DFT results

r2SCAN+rVV10 predicts that Cd2SeS (Pna21) has an E<sub>f</sub> of -0.8 eV/atom. r2SCAN predicts that a neutral O vacancy in Na2Pd3O4 (Immm) (O-rich) has a defect formation enthalpy ΔH<sub>f</sub> of 3.0 eV. r2SCAN predicts that interstitial Co in Zr2Ti2GaC3 (P63/mmc) has a binding energy for single-Co insertion of -0.47 eV, a volume change on inserting one Co atom of 6.2 Å³ and a change in total magnetization of the cell upon insertion of one Co atom of 1.75 Bohr magnetons. r2SCAN+rVV10 predicts that CsYSe<sub>2</sub> (cesium yttrium selenide) (R-3m, No. 166) has a modulus of rigidity of 24 GPa and an E-modulus of 61 GPa. r2SCAN predicts that Ti<sub>4</sub>TaGe<sub>3</sub> (titanium tantalum germanide) (P-31m, No. 162) has a volumetric mass density of 7.52 g/cm3, a decomposition energy (negative if stable) of 8 meV per atom, an E<sub>coh</sub> per atom of 5.47 eV/atom and a density of states at the Fermi level of 0.59 per eV per atom. r2SCAN gives the Th-Pd-Hg compound Th<sub>3</sub>Pd<sub>12</sub>Hg (Im-3m, No. 229) an E<sub>f</sub> of -0.8 eV/atom. r2SCAN predicts that interstitial O in Mn3Sn2Ge (P6/mmm) has a binding energy for single-O insertion of 1.49 eV, a volume change on inserting one O atom of 7.7 Å³ and a change in total magnetization of the cell upon insertion of one O atom of 1.85 Bohr magnetons. HSE06 predicts that tetragonal tungsten bronze Ba<sub>3</sub>Ta<sub>5</sub>O<sub>15</sub> has a volumetric mass density of 8.17 g/cm3 and a decomposition energy (negative if stable) of 12 meV per atom. r2SCAN+U predicts that Ge1 Li2 Mn1 O4 (Pmn2<sub>1</sub>, No. 31) has a bulk modulus B of 88 GPa. r2SCAN gives CuMo<sub>2</sub>O<sub>7</sub> (copper molybdenum oxide) (P2/c, No. 13) a modulus of rigidity of 18 GPa and an E-modulus of 45 GPa. r2SCAN+U predicts that Ti<sub>8</sub>O<sub>13</sub> (titanium oxide) (R-3, No. 148) (element: O) has an energy to create one oxygen vacancy on a crystal facet of 4.71 eV. r2SCAN+rVV10 gives Cs2 Ge1 Hg1 Te4 (I-42m, No. 121) a modulus of rigidity of 9 GPa and an E-modulus of 24 GPa. r2SCAN gives the (001) face of Ca-Pd-Cu compound Ca<sub>3</sub>Pd<sub>2</sub>Cu (Pnma, No. 62) a work function Φ of 3.0 eV. r2SCAN+rVV10 gives Mg2CdO3 (P-3m1) a calculated VBM–CBM gap of 2.8 eV. HSE06 predicts that stibioclaudetite (SbAsO<sub>3</sub>) has a calculated lowest direct bandgap of 4.59 eV and a calculated E<sub>gap</sub> with SO coupling of 4.47 eV. r2SCAN gives the (110) surface of Mg11Rh4In9 (Cmmm) (slab: large) an E<sub>ads</sub>(Cl) from r2SCAN of -2.47 eV, an adsorption energy of OH calculated with the r²SCAN functional of -2.05 eV and a difference in adsorption energy (Cl minus OH) at the r2SCAN level of -0.42 eV.